Calculated properties

* tetragonal IrRh9Fe2 (P4/mmm): r2SCAN + spin-orbit coupling MAE density -1.77 MJ/m³, E_MCA -0.90 meV per magnetic atom
* orthorhombic barium cuprate (BaCuO2) (Cmcm): r2SCAN electron effective mass along the c axis 0.99 m_0
* orthorhombic ZnNiSnO9P2 (Pnma): r2SCAN+U mean Bader charge on zinc atoms 1.44 e, mean Bader charge on nickel atoms 1.40 e, mean Bader charge on tin atoms 2.69 e, mean Bader charge on phosphorus atoms 3.89 e, mean Bader charge on oxygen atoms -1.48 e
* monoclinic AsI (C2/m): r2SCAN+rVV10 convex hull distance ΔE_hull 40 meV per atom, cohesive energy of the solid 2.35 eV/atom, mass density 5.16 g/cm³, formation energy per atom including spin-orbit coupling -0.086 eV/atom
* orthorhombic barium cyanamide (BaCN2) (Pnma): r2SCAN shortest C–N bond length 1.23 Å, shortest Ba–N bond length 2.79 Å
* orthorhombic AlZnIr2Ca2 (Ibam): r2SCAN resistivity × MFP, worst axis 63.3 ×10⁻¹⁶ Ω m²
* tetragonal CuTi4Hf (P4/mmm): r2SCAN density of states at the Fermi level with spin-orbit coupling 0.92 per eV per atom, cohesive energy with SOC 4.75 eV/atom
* hexagonal GdHBr2 (P63/mmc): r2SCAN+rVV10 shifted to the HSE06 gap threshold energy for direct absorption of 1 per micrometer 4.72 eV, theoretical absorption edge offset above Eg 0.12 eV, threshold energy for direct absorption of 10 per micrometer 5.34 eV, direct absorption coefficient at 589 nm 0.00 per μm, η_max of an ideal 0.5 μm thick solar cell (direct transitions only) 0.0 %
* Hf2Mn2Al (P4/mbm): r2SCAN mass density 9.42 g/cm³
* tetragonal Ga5AgY (P4/mmm): r2SCAN shortest Ag–Ga bond length 2.64 Å, nearest-neighbour Ga–Ga distance 2.86 Å, shortest Y–Ga bond length 2.99 Å
* cubic V3Mn2Ca3O12 (Ia-3d): r2SCAN+U occupation n_3d per Mn atom 5.1, barycentre of the filled part of the Mn 3d band referenced to the Fermi energy -4.17 eV, occupation n_3d per V atom 3.0, barycentre of the filled part of the V 3d band referenced to the Fermi energy -5.79 eV, occupation n_2p per O atom 5.0, barycentre of the filled part of the O 2p band referenced to the Fermi energy -5.31 eV
* triclinic C32H32N2 (P-1): r2SCAN+rVV10 bulk modulus B 14 GPa